Computed values

[DFT-r2SCAN] rhombohedral PdLiH2 [R-3m]: calculated density = 5.68 g cm⁻³, atomisation energy per atom = 2.86 eV atom⁻¹, D(EF) = 0.144 per eV per atom
[r2SCAN, of the electrons alone, at long wavelengths] monoclinic GaInSe3 [Cc]: refractive index = 2.603, linear birefringence = 0.110
[DFT-r2SCAN] monoclinic BaTeO2F4 [Cm]: cell volume per atom = 15.1 Å³ per atom
[a calculation of effective masses (r2SCAN on HSE06's structure, without spin-orbit coupling)] tetragonal AgThAsO [P4/nmm]: lowest hole effective mass in any crystal direction = 0.17 m₀, mh* along the heaviest direction = 0.56 m₀, energy separation between the highest and second-highest valence bands at the VBM k-point = 0.00 eV, closest approach in energy of the next band to the lowest conduction band in the vicinity of the CBM = 0.65 eV, minimum energy spacing between the highest and second-highest valence bands near the band edge = 0.00 eV, r2SCAN mean effective mass m* of the heavier carrier type = 0.23 m₀
[DFT-r2SCAN] monoclinic K3Bi2P3O12 [C2/c]: high-frequency dielectric constant ε∞ = 3.23, lowest zone-center optical phonon frequency = 42 cm⁻¹, highest optical phonon frequency for q → 0 including the nonanalytic term = 1116 cm⁻¹
[DFT-r2SCAN] monoclinic ordered Ga0.75Al0.25S [P21/m]: effective mass of electrons = 0.62 m₀
[DFT-r2SCAN] Ba3Bi2ThO9 [Cc], no spin: formation energy per atom = -2.54 eV atom⁻¹
[r2SCAN+D4] trigonal MoTaSe3Cl [P3m1] (remark: or more): effective electron mass mn* in the direction of largest mass = 50 m₀, mh* along the heaviest direction = 50 m₀